DFT results

NH$_{2}$/NH-terminated a-Si$_{3}$N$_{4}$ (4.3 NH$_{2}$ nm⁻², 4.3 NH nm⁻²), O atom (in C11H20O2; bonded to C, and to Si of the surface; accepting an H bond from O) of reacted 2,2,6,6-tetramethyl-3,5-heptanedione (enol) (inserted into a surface Si-N bond), coverage 0.43 per nm² / PBEsol ΔSCF on r2SCAN+rVV10 geometries (remark: its lab check passed, but had no case like this; one small patch, and a learned potential made the glass; the surface is metastable, as it has a lower form; other products may be lower) / core-level O 1s binding energy (from the vacuum level of the adsorbate-free surface, calibrated to one measured line): 535.76 eV
TiN(100) (clean surface), C atom (in C2H6N; bonded to 3 H and N; one of 2 alike) of the adsorbed product of the step W(NtBu)2(NMe2)2 → W(NtBu)2(NMe2)* + NMe2*, coverage 0.86 per nm² / r2SCAN ΔSCF on r2SCAN+rVV10 geometries (remark: not checked against measurements; the product may have lower forms) / initial-state part of the C 1s shift (relative to C bonded to 3 H and N in gaseous W(NtBu)2(NMe2)2, after adding the adsorbate-free surface's work function): -0.38 eV
Ge-H oxidation of the Ge model cluster Ge(GeH$_{3}$)$_{3}$-H by ClO⁻(aq), 3 further explicit waters, etchant at 1 mol/L, one-step oxidation / ωB97M-V/SMD//B3LYP-D4 (remark: this method missed its lab check; B3LYP-D4 and ωB97M-V disagree, so the saddle may be misplaced; only the oxidant's O transfer was searched, and its Cl transfer may be much faster; ωB97M-V's barriers for Ge and SiGe are far above those from measured etch rates) / Gibbs energy barrier at 25 °C (largest rise from the reactants or any minimum reached first): 108.9 kJ/mol / log10 of the Eyring rate per bond in s⁻¹ (25 °C, 1 mol/L of etchant): -6.3 / log10 of the second-order Eyring rate constant per bond in L mol⁻¹ s⁻¹ (25 °C, dilute limit): -6.3
amorphous InGaZnO_x (In/Ga/Zn molar ratio 5/1/6), O atom (neighbours Ga at 1.89 Å (which has 4 O), In at 2.16 Å (4 O), In at 2.30 Å (5 O), In at 2.39 Å (5 O); 2.77 Å from the defect) at interstitial H (charge -1; as H on metal; nearest metals Zn at 1.6 Å, In at 2.0 Å, In at 3.3 Å, In at 3.3 Å and Zn at 3.4 Å) / LAK ΔSCF on r2SCAN geometries (remark: not checked against measurements; a learned potential made the glass; usually not the lowest form at this charge; without the cell's charged background, about 0.2 eV higher per unit of positive charge) / core-level O 1s binding-energy shift (relative to its element's mean in the defect-free film): 0.20 eV
hydroxyl-terminated wurtzite ZnO(0001) with bridging OH at a surface density of 5.6 nm⁻², C atom (in C2H5; bonded to 2 H and C, and to Zn of the surface) of reacted AlEt3 (split into C4H10Al (on O) and C2H5 (on Zn)), coverage 0.92 per nm² / PBEsol ΔSCF on r2SCAN+rVV10 geometries (remark: not checked against measurements; the slab has an unscreened polarization field; other products may be lower) / core-level C 1s binding-energy shift (relative to C bonded to 2 H, C and Al in gaseous AlEt3): -2.78 eV
2H-aluminum nitride, H-Y pair (H$_{\mathrm{i}}$–Y$_{\mathrm{Al}}$), charge +1, atom: Y with 5 N at 2.15 to 2.88 Å, part of the defect / DFT-r2SCAN / Bader charge of Y (ground state): 1.98 e
Zn on Si's site near the interface of pseudomorphic Si0.75Ge0.25 on Si(001), 2.0 Å into the Si from interface 1, at a site bonded to 4 Si / DFT-HSE06 (remark: one site in one model; this method missed its lab check) / isotropic Si-29 hyperfine coupling of the atom with the most spin (charge state -1): -129.9 MHz
amorphous In-Ga oxide (In:Ga = 2:1), In atom (bonded to 5 O; to 6 O without the defect; 3.84 Å from the defect) at interstitial H (charge -1; as a hydroxyl; nearest metals In at 2.4 Å, In at 2.5 Å, In at 2.5 Å, In at 2.9 Å and Ga at 3.2 Å) / LAK on r2SCAN geometries (remark: such values missed their lab check, which had only other elements; a learned potential made the glass; it may ionize in a larger cell; metals trap two of the electrons, and in HSE06 such forms are almost never as stable as charge +1; includes a lasting rearrangement of the glass) / quadrupole coupling C_Q of ¹¹⁵In: 144 MHz